With SG4, we obtain for a (100) film of YNiSiN (about 7 Å thick (on the ordered crystal's own axes), with Co for the outermost Ni) a work function of 3.62 eV.
With HSE, we obtain for VNbO4 in No. 35 (remark: doubtful: it includes the strain energy of another functional's geometry) a formation energy of -2.69 eV/atom.
Calculations on VPtSSe3 in No. 8 with rVV10 yield a mean spacing of the layers of 5.813 Å.
Calculations on a neutral barium self-interstitial in BaMg4Ge3 in No. 123 (32-atom cell, chemical potentials of the pure elements) with revTPSS (remark: doubtful: it includes the strain energy of another functional's geometry) yield a formation energy of 1.78 eV.
Calculations on the (11-20) surface of ThCd2 in P6/mmm (12.5 Å film) with HSE (remark: doubtful) yield a density of states within about 0.2 eV of the Fermi level of 0.729 states/eV per atom.
With HSE, we obtain for TiVO4 in No. 19 (remark: doubtful: it includes the strain energy of another functional's geometry) an energy of mixing from TiO2 and VO2 in the Pbca structure of 8.049 meV/atom.
With r2SCAN+SOC, we obtain for TiMo5PtAl in Pmm2 a formation energy of -0.26 eV/atom.
Calculations on zinc on the aluminum site in cubic TiAl3 (1 out of 24) with BLYP (remark: doubtful: it includes the strain energy of another functional's geometry) yield a substitution energy of -0.04 eV.
With r2SCAN+D4, we obtain for a neutral Ga vacancy (site 1 of 6) in InGa6Sb7 in P1 (28-atom cell, from the pure elements) (remark: doubtful) a formation energy of 2.32 eV.
Calculations on the (11-20) surface of HfZrO in P3m1 (8.1 Å film) with WC (remark: doubtful: it includes the strain energy of another functional's geometry) yield a surface energy of 2.20 J/m2.
Calculations on a (001) film of AlSn4 (about 13 Å thick) with GGA-PBEsol yield a work function of 4.27 eV.
With r²SCAN, we obtain for a NbPtPd4(100) slab in No. 65 (7.8-Å-thick slab) a mean distance to the nearest neighbour of 2.647 Å, a distance between the film's outermost nuclei of 5.927 Å and a shortest distance between two atoms of 2.580 Å.
With r2SCAN+D3(BJ), we obtain for silicon on the aluminum site in Ti2AgAl3 in No. 166 (1 out of 12) a density of states within about 0.4 eV of the Fermi level of 0.545 states/eV per atom, a spin polarisation near the Fermi level of -31.85 % and a largest spin moment on one atom of 0.765 μB.
Calculations on a neutral silver vacancy (site 1 of 3) in SrAg6Zn6 in No. 12 (26-atom cell, chemical potentials of the pure elements) with GGA-PBEsol yield a formation energy of 0.91 eV.
Calculations on a SrPd2In(10-10) slab in No. 194 (11.9-Å-thick slab) with GGA-PBEsol yield a surface energy of 1.18 J/m2.
Calculations on a Ti4Mo3(001) slab in No. 12 (10.4-Å-thick slab) with HSEsol yield a density of states within about 0.2 eV of the Fermi level of 0.776 states/eV per atom.